Calculated properties

At the PBEsol on HSE06 geometries level, Cu on Zr's site in monoclinic ZrO2 (P21/c) (charge +1, spin 1, about C1 symmetry, nucleus: Cu with 4 O at 1.80 to 1.84 Å, part of the defect, 1.84 Å from the atom with the most spin) (remark: transition-metal guests' couplings missed their lab check; a lower, rearranged state exists) shows an A_iso(⁶³Cu) of -35.9 MHz and an axial hyperfine parameter b of copper-63 (A∥ = a_iso + 2b) of 13.0 MHz. According to r2SCAN on HSE06 geometries, Cu on Hf's site in monoclinic HfO2 (P21/c) (charge -1, spin 1, about C1 symmetry, nucleus: Cu with 6 O at 1.92 to 2.31 Å, part of the defect and with the most spin) (remark: transition-metal guests' couplings missed their lab check; the ground state is unsure; much of the isotropic part may be the PAW potential's error; the orbital term is left out, and may be large) has an A_iso(⁶³Cu) of -245 MHz.